| Compound | System | Functional | Remark | Quadrupole coupling C_Q of ⁷¹Ga [MHz] |
|---|---|---|---|---|
| reduced-density amorphous InGaZnO4 (ρ = 4.75 g cm⁻³) | Ga atom (bonded to 4 O at 1.77 to 1.88 Å), undefected host, quenched structure no. 7 | HSE06 on r2SCAN geometries | such values missed their lab check; a learned potential made the glass | -23.7 |